When La3CuGe3 (#44) (-3% biaxial strain in the (001) plane) is calculated with r²SCAN+SOC, the DOS within ~0.2 eV of EF is 0.732 states/eV per atom.
We ran AM05 on Nb4Mn (#87) (+2% biaxial strain in the (001) plane) and found that its DOS within ~0.2 eV of EF is 0.926 states/eV per atom.
We ran BLYP on Y2CoPtB (#123) and found that its DOS within ~0.2 eV of EF is 0.656 states/eV per atom.
We ran optB88-vdW on LaScGa2 (#123) and found that its DOS within ~0.2 eV of EF is 0.627 states/eV per atom and its Fermi velocity averaged over the Fermi surface is 3.660 10⁵ m/s.
When MoIr (#123) is calculated with HSE12s, the DOS within ~0.2 eV of EF is 0.362 states/eV per atom and the Fermi velocity averaged over the Fermi surface is 9.643 10⁵ m/s.
We ran GGA-PBEsol on Nb4N5 (#87) (+1.6% biaxial strain in the (001) plane) and found that its DOS within ~0.2 eV of EF is 0.237 states/eV per atom, its elastic strain energy is 10.60 meV per atom and its direction-averaged in-plane stress σip (positive for tension) is 9.105 GPa.
When HfZrS3Te (P3m1) (+1.5% biaxial strain in the (0001) plane, other dimensions held) is calculated with rVV10, the DOS within ~0.2 eV of EF is 0.236 states/eV per atom, the elastic strain energy is 4.186 meV per atom and the direction-averaged in-plane stress σip (positive for tension) is 1.844 GPa.
We ran GGA-PBEsol on HfIrPdIn (F-43m) and found that its DOS within ~0.2 eV of EF is 0.573 states/eV per atom, its Fermi velocity averaged over the Fermi surface is 4.809 10⁵ m/s, its isotropic shear modulus μ (Hill approximation) is 34.29 GPa, its isotropic Young's modulus in the Voigt–Reuss–Hill (VRH) scheme is 97.03 GPa, its single-crystal elastic constant C11 is 198.4 GPa and its single-crystal elastic constant C12 is 185.6 GPa.
We ran HSE on NbVW (#156) and found that its DOS within ~0.2 eV of EF is 0.895 states/eV per atom and its Fermi velocity averaged over the Fermi surface is 4.414 10⁵ m/s.
We ran r²SCAN on TiMoGe4 (F222) and found that its DOS within ~0.2 eV of EF is 0.411 states/eV per atom, its Drude plasma energy ħω_p averaged over directions is 3.025 eV and its ⟨ρλ⟩ (orientational average) is 22.46 10⁻¹⁶ Ω m².
When CuPtO3 (#148) is calculated with DFT-LDA, the DOS within ~0.2 eV of EF is 0.787 states/eV per atom.
We ran DFT-LDA on In2Ga2N3As (#25) (+1.2% biaxial strain in the (010) plane) and found that its DOS within ~0.2 eV of EF is 0.115 states/eV per atom, its elastic strain energy is 3.177 meV per atom and its direction-averaged in-plane stress σip (positive for tension) is 2.674 GPa.
When MoAu5 (#65) is calculated with r²SCAN+rVV10 (remark: not the ground state), the DOS within ~0.2 eV of EF is 0.489 states/eV per atom, the spin polarization near the Fermi level is 8.56 % and the highest spin moment of any atom is 2.476 μB.
We ran HSE on Sc4GeSe2Te (P2/m) and found that its DOS within ~0.2 eV of EF is 0.306 states/eV per atom.
When Hf2BC (#38) is calculated with HSE, the DOS within ~0.2 eV of EF is 0.230 states/eV per atom, the Fermi velocity averaged over the Fermi surface is 6.820 10⁵ m/s, the isotropic shear modulus μ (Hill approximation) is 168.8 GPa, the isotropic Young's modulus in the Voigt–Reuss–Hill (VRH) scheme is 402.1 GPa, the ν (Hill average) is 0.191 and the aggregate compressional wave velocity VP is 5.835 km s⁻¹.
When Ca2CuSi (#38) is calculated with OFR2, the DOS within ~0.2 eV of EF is 0.526 states/eV per atom and the Fermi velocity averaged over the Fermi surface is 3.859 10⁵ m/s.
When Ti3MoC3N (#160) is calculated with r²SCAN, the DOS within ~0.2 eV of EF is 0.368 states/eV per atom.
We ran r²SCAN on HfNb2Mo3 (#123) and found that its DOS within ~0.2 eV of EF is 1.036 states/eV per atom, its Drude plasma energy ħω_p averaged over directions is 6.940 eV, its ab-plane unscreened plasma frequency is 7.399 eV, its intraband plasma frequency ωp (E ∥ c) is 5.917 eV, its ⟨ρλ⟩ (orientational average) is 6.569 10⁻¹⁶ Ω m² and its bulk resistivity × MFP, basal plane is 5.793 10⁻¹⁶ Ω m².
We ran vdW-DF2 on ζ-V4C3 and found that its DOS within ~0.2 eV of EF is 0.514 states/eV per atom.
When V4Mo2N3 (#5) is calculated with GGA-PBEsol, the DOS within ~0.2 eV of EF is 0.797 states/eV per atom, the isotropic shear modulus μ (Hill approximation) is 143.9 GPa, the isotropic Young's modulus in the Voigt–Reuss–Hill (VRH) scheme is 372.2 GPa, the ν (Hill average) is 0.293, the aggregate compressional wave velocity VP is 8.110 km s⁻¹ and the transverse acoustic velocity vT in polycrystalline form is 4.387 km s⁻¹.
When TiMo3CN3 (P3m1) is calculated with HSE (remark: doubtful: the average over energy may be far from the value at the Fermi level itself, and can even change the other way), the DOS within ~0.2 eV of EF is 0.321 states/eV per atom.
When WAgGa (#129) is calculated with DFT-LDA, the DOS within ~0.2 eV of EF is 0.296 states/eV per atom.
We ran DFT-LDA on ZrV4W (F-43m) (at 6 GPa) and found that its DOS within ~0.2 eV of EF is 1.338 states/eV per atom.
We ran r²SCAN on MgCu4In (#216) and found that its DOS within ~0.2 eV of EF is 0.437 states/eV per atom.
We ran rev-vdW-DF2 on NaCl-type indium monoselenide (+3% uniaxial strain along [001], other dimensions held) and found that its DOS within ~0.2 eV of EF is 0.490 states/eV per atom, its Fermi velocity averaged over the Fermi surface is 8.330 10⁵ m/s, its elastic strain energy is 4.406 meV per atom and its σ (uniaxial, tension positive) is 1.540 GPa.
When Mg2Y3Hf (P4/mmm) is calculated with GGA-PBEsol, the DOS within ~0.2 eV of EF is 1.068 states/eV per atom, the isotropic shear modulus μ (Hill approximation) is 27.07 GPa, the isotropic Young's modulus in the Voigt–Reuss–Hill (VRH) scheme is 68.35 GPa, the single-crystal elastic constant C11 is 81.47 GPa, the single-crystal elastic constant C12 is 21.94 GPa and the single-crystal elastic constant C13 is 40.41 GPa.
When Ba4MgAl (#123) (on the lattice of Ba4MgIn) is calculated with HISS, the DOS within ~0.2 eV of EF is 0.698 states/eV per atom.
When Ag8CuNi (#65) (+1.5% biaxial strain in the (001) plane) is calculated with r²SCAN, the DOS within ~0.2 eV of EF is 0.294 states/eV per atom, the elastic strain energy is 2.088 meV per atom and the direction-averaged in-plane stress σip (positive for tension) is 1.336 GPa.
When CsNaSn2Sb2 (#164) is calculated with HSE, the DOS within ~0.2 eV of EF is 0.434 states/eV per atom.
When TaPd2 (#71) (-1.5% biaxial strain in the (100) plane) is calculated with vdW-DF-cx, the DOS within ~0.2 eV of EF is 0.576 states/eV per atom, the Fermi velocity averaged over the Fermi surface is 5.055 10⁵ m/s, the elastic strain energy is 7.553 meV per atom and the direction-averaged in-plane stress σip (positive for tension) is -5.045 GPa.
When WMoRu2 (#139) is calculated with vdW-DF-cx, the DOS within ~0.2 eV of EF is 1.024 states/eV per atom and the Fermi velocity averaged over the Fermi surface is 5.643 10⁵ m/s.
When A15 Nb3In (-0.5% biaxial strain in the (110) plane) is calculated with r²SCAN+SOC, the DOS within ~0.2 eV of EF is 1.431 states/eV per atom, the elastic strain energy is -0.198 meV per atom and the direction-averaged in-plane stress σip (positive for tension) is 0.484 GPa.